DFT results

2H beta-CuCNS was studied in DFT (PBEsol), where its mean electron effective mass equals 0.77 m_e.